Simulation summary

Q: What does PBEsol give for WNi (space group Pm-3m) (remark: doubtful: the cell is unstable against strain in DFT)?
A: The elastic constant C11 is 142.6 GPa, the elastic constant C12 is 356.4 GPa and the elastic constant C44 is 89.53 GPa.

Q: What does MACE-MPA-0 (machine-learned potential) give for NiCu2Pt (space group F-43m) (remark: doubtful: the cell is unstable against strain in DFT)?
A: The elastic constant C11 is 139.3 GPa, the elastic constant C12 is 169.9 GPa and the elastic constant C44 is 95.97 GPa.

Task: estimate the PBEsol result for RuNbN (space group P4/nmm) (remark: doubtful: the cell is unstable against strain in DFT).
Answer: elastic constant C11 169.7 GPa, elastic constant C12 432.8 GPa, elastic constant C13 184.9 GPa, elastic constant C33 300.1 GPa and elastic constant C44 86.31 GPa

Task: estimate the PET-OMAD-S (machine-learned potential) result for ordered Nb0.5Ta0.5Al (space group I4/mmm) (remark: doubtful: the cell is unstable against strain in DFT).
Answer: elastic constant C11 179.4 GPa, elastic constant C12 193.0 GPa, elastic constant C13 87.97 GPa, elastic constant C33 250.9 GPa and elastic constant C44 113.9 GPa

Task: estimate the PBEsol result for WTaAl2 (space group P4/mmm) (remark: doubtful: the cell is unstable against strain in DFT).
Answer: elastic constant C11 378.3 GPa, elastic constant C12 62.63 GPa, elastic constant C13 130.7 GPa, elastic constant C33 257.5 GPa and elastic constant C44 108.0 GPa

Task: estimate the PET-OMAD-S (machine-learned potential) result for NbCu (space group P6_3/mmc).
Answer: elastic constant C11 156.8 GPa, elastic constant C12 176.7 GPa, elastic constant C13 140.4 GPa, elastic constant C33 191.2 GPa and elastic constant C44 71.40 GPa

Q: What does PET-OMAD-S (machine-learned potential) give for SrZn2Sb2 (space group P-3m1)?
A: The elastic constant C11 is 87.27 GPa, the elastic constant C12 is 27.50 GPa, the elastic constant C13 is 30.33 GPa, the elastic constant C33 is 70.16 GPa and the elastic constant C44 is -0.70 GPa.

Q: What does PBEsol give for RhPtCu2 (space group P4/mmm) (remark: doubtful: the cell is unstable against strain in DFT)?
A: The elastic constant C11 is 213.8 GPa, the elastic constant C12 is 236.7 GPa, the elastic constant C13 is 210.9 GPa, the elastic constant C33 is 254.3 GPa and the elastic constant C44 is 121.6 GPa.

Q: What does PBE+D3 give for RbSe2 (space group I4/mmm) (remark: doubtful: the cell is unstable against strain in DFT)?
A: The elastic constant C11 is 15.59 GPa, the elastic constant C12 is 15.23 GPa, the elastic constant C13 is 2.03 GPa, the elastic constant C33 is 23.43 GPa and the elastic constant C44 is -15.93 GPa.

Task: estimate the r2SCAN result for MoWAl6 (space group P4/mmm) (remark: doubtful: the cell is unstable against strain in DFT).
Answer: elastic constant C11 169.4 GPa, elastic constant C12 189.2 GPa, elastic constant C13 95.57 GPa, elastic constant C33 277.8 GPa and elastic constant C44 98.89 GPa

Q: What does PET-OMAD-S (machine-learned potential) give for TiWHfC (space group P-6m2)?
A: The elastic constant C11 is 144.7 GPa, the elastic constant C12 is 245.0 GPa, the elastic constant C13 is 95.95 GPa, the elastic constant C33 is 259.0 GPa and the elastic constant C44 is 28.28 GPa.

Task: estimate the r2SCAN result for Ti2IrAl (space group P4/mmm) (remark: doubtful: the cell is unstable against strain in DFT).
Answer: elastic constant C11 129.8 GPa, elastic constant C12 226.9 GPa, elastic constant C13 137.4 GPa, elastic constant C33 236.8 GPa and elastic constant C44 75.25 GPa

Q: What does PBEsol give for NbW3 (space group Pm-3m) (in the NbIr3 lattice) (remark: doubtful)?
A: The elastic constant C11 is 35.74 GPa.

Q: What does LDA give for TiCu2Pt (space group Fm-3m) (remark: doubtful: the cell is unstable against strain in DFT)?
A: The elastic constant C11 is 175.3 GPa, the elastic constant C12 is 231.3 GPa and the elastic constant C44 is 121.8 GPa.

Task: estimate the PBEsol result for Ti3CN (space group R3m) (remark: doubtful: the cell is unstable against strain in DFT).
Answer: elastic constant C11 407.4 GPa, elastic constant C12 82.29 GPa, elastic constant C13 87.13 GPa, elastic constant C33 376.7 GPa and elastic constant C44 -93.36 GPa

Task: estimate the PBEsol result for TaNbSi2 (space group P-6m2) (remark: doubtful: the cell is unstable against strain in DFT).
Answer: elastic constant C11 151.6 GPa, elastic constant C12 172.1 GPa, elastic constant C13 18.83 GPa, elastic constant C33 421.3 GPa and elastic constant C44 19.76 GPa